Simulation summary

| compound | case | functional | remark | result |
|---|---|---|---|---|
| the reaction AlH(N(CH3)2)2* → Al(N(CH3)2)2* + H* on Al-terminated θ-CuAl2(001) | - | r2SCAN+rVV10//rev-vdW-DF2 | this method puts whole depositions too far uphill | ΔE_rxn (species adsorbed separately) 0.63 eV |
| reaction Mo((CH3)3CN)2Cl2* → Mo(CH3C(CH2)(CH3)N)((CH3)3CN)Cl2* + H* on Mo(110) precovered with 6.8 N per nm² | surface cell area 1.75 nm² | rev-vdW-DF2 | this method puts whole depositions too far uphill; the surface itself rearranges; the layer rearranges into a higher form than its reference, and a lower one may exist; it may split as it lands | ΔE_rxn (species adsorbed separately) -0.31 eV |
| the reaction SiHN(C(CH3)(NCH3))(CH3)* → SiN(C(CH3)(NCH3))(CH3)* + H* on Ni/Si-terminated NiSi(111) | - | optB88-vdW//rev-vdW-DF2 | not checked against measurements; the surface itself rearranges | ΔE_rxn (species adsorbed separately) -0.64 eV |
| the reaction CH2CCC* → CHCCC* + H* on Ru(0001) | - | RPBE//rev-vdW-DF2 | not checked against measurements | ΔE_rxn (species adsorbed separately) 0.00 eV |
| a-TiO2 with a surface OH coverage of 4.1 per nm² | reaction HfCl4 → HfCl4* (between the inhibitors) at a full inhibitor layer of 3-hexyne (bound by hexyne + H* → C6H11*; 2.7 per nm²), 1.46 nm² supercell | rev-vdW-DF2//r2SCAN+rVV10 | not checked against measurements; one patch of a glass that a learned potential made | energy of the adsorbed products relative to the separated reactants -1.59 eV |
| amorphous SiO2 with 4.1 OH per nm² | reaction Ru(tmm)(CO)3 → Ru(tmm)(CO)2* + CO (Ru(tmm)(CO)3 = tricarbonyl(trimethylenemethane)ruthenium) at a full inhibitor layer of tris(dimethylamino)(methyl)silane (bound by SiMe(NMe2)3 + H* → SiC5H15N2* + C2H7N; 1.4 per nm²), less one molecule per cell,, 1.45 nm² cell | HSE06-D3(BJ)//r2SCAN+rVV10 | not checked against measurements; one patch of a glass that a learned potential made; the slab has a lower form | energy of the adsorbed products relative to the separated reactants 0.76 eV; reaction energy including product desorption, relative to the separated reactants 0.93 eV |
| the reaction Ni(cyclo[C(CHCH3)CHCHCHCH])(EtCp)* → Ni(EtCp)* + cyclo[C(CHCH3)CHCHCHCH]* on Ni(111) | - | optB88-vdW//rev-vdW-DF2 | this method puts whole depositions too far uphill | ΔE_rxn (species adsorbed separately) -0.51 eV |
| W (110), bare | reaction [I]* + HfCl4 → Cl* + [I]HfCl3 at a full inhibitor layer of iodoethane (bound by EtI → C2H4* + I* + ½ H2; 2.7 per nm²), 1.48 nm² supercell | r2SCAN+rVV10 | not checked against measurements | reaction energy including product desorption, relative to the separated reactants 0.92 eV |
| SiI3N(CH3)2* → SiI2N(CH3)2* + I* on the Si-terminated NbSi2(10-12) surface | - | r2SCAN+rVV10//rev-vdW-DF2 | not checked against measurements | ΔE_rxn (species adsorbed separately) -1.82 eV |
| hydrogen transfer from adsorbed CH3N to the Si-terminated (10-11) surface of hexagonal MoSi2 to form adsorbed CH2N | - | optB88-vdW//rev-vdW-DF2 | not checked against measurements | ΔE_rxn (species adsorbed separately) 0.28 eV |
| amorphous Al2O3 with 7.2 OH per nm² | reaction O-H* + Mo(PhEt)2 → O-Mo(PhEt)(PhEt·H)* (Mo(PhEt)2 = bis(ethylbenzene)molybdenum) at a full inhibitor layer of acetic acid (bound by AcOH + OH* → C2H3O2* + H2O; 5.4 per nm²), less one molecule per cell,, 1.11 nm² cell | r2SCAN+rVV10 | not checked against measurements; a surface atom is drawn up, over an unknown barrier; one patch of a glass that a learned potential made; the reference layer relaxed to a lower form; the slab has a lower form | energy of the adsorbed products relative to the separated reactants 1.31 eV |
| surface reaction CH3OH_ads → CH3_ads + OH_ads on Ir(111) with a F precoverage of 13.6 × 10¹⁴ atoms/cm² | surface cell area 1.03 nm² | optB88-vdW//rev-vdW-DF2 | not checked against measurements | ΔE_rxn (species adsorbed separately) 0.63 eV |